First-principles data

According to DFT (PBE), orthorhombic Sn₅NbNaCs₂ in Cmcm has a magnetic moment of 0.00 μB per atom. At the r2SCAN meta-GGA level, Cs4MnS4 in P-1 shows a magnetic moment of 0.00 μB per atom. According to r2SCAN meta-GGA, hexagonal NiGdSb in P6₃/mmc has a magnetic moment of 2.38 μB per atom. At the r2SCAN meta-GGA level, monoclinic Ta₂Hf₃Ge₃C in C2/m shows a magnetic moment of 0.00 μB per atom. At the r2SCAN meta-GGA level, monoclinic VTh₂CrS₆ in P2₁/m shows a magnetic moment of 0.00 μB per atom. At the DFT (PBE) level, C15 Al₂Ca in Fd3̄m shows a magnetic moment of 0.00 μB per atom. At the r2SCAN meta-GGA level, VCoB in Cmcm shows a magnetic moment of 0.58 μB per atom. According to r2SCAN meta-GGA, trigonal Al₂YbGe₂ in P3̄m1 has a magnetic moment of 0.00 μB per atom. At the HSEsol level, tetragonal CdLi₆Se₄ in P4̄2m shows a magnetic moment of 0.00 μB per atom. According to r²SCAN+U, monoclinic VB₃O₆ in P2₁/m (remark: the magnetic order is undecided) has a magnetic moment of 0.20 μB per atom. At the r²SCAN+D3 level, monoclinic ZrNI in P2₁/c shows a magnetic moment of 0.00 μB per atom. At the r2SCAN meta-GGA level, EuBrF in R-3m (remark: the magnetic order is undecided) shows a magnetic moment of 2.33 μB per atom. According to DFT (PBE), monoclinic VCa₂Br₂Cl₄ in C2/m has a magnetic moment of 0.33 μB per atom. According to r²SCAN+rVV10, orthorhombic Tl₄RbCl₅ in Cmcm has a magnetic moment of 0.00 μB per atom. According to HSEsol, PdPt3S4 in Cmmm has a magnetic moment of 0.00 μB per atom. According to r²SCAN+rVV10, monoclinic Ag₄AsO₄Cl in P2₁ has a magnetic moment of 0.00 μB per atom. According to HSE06+D3, hexagonal LuBr₃ in P6₃/mmc has a magnetic moment of 0.00 μB per atom. At the r2SCAN meta-GGA level, tetragonal Ga₂BaSe₄ in P4/nbm shows a magnetic moment of 0.00 μB per atom. According to DFT (PBE), RbLiO in Pnma has a magnetic moment of 0.00 μB per atom. According to r²SCAN+rVV10, tetragonal Eu₂Sr₂Sb₂O in I4/mmm (remark: the magnetic order is undecided) has a magnetic moment of 2.00 μB per atom. At the r²SCAN+D4 level, triclinic Se₈IBr in P1 shows a magnetic moment of 0.00 μB per atom. According to DFT (PBE), trigonal Ni₂Hg₃Te₂Cl₆ in P3̄m1 has a magnetic moment of 0.00 μB per atom. At the r2SCAN meta-GGA level, tetragonal U₇Si₂P in I4mm (remark: the magnetic order is undecided) shows a magnetic moment of 0.00 μB per atom. At the DFT (PBEsol) level, LaPtCu in P63/mmc shows a magnetic moment of 0.00 μB per atom.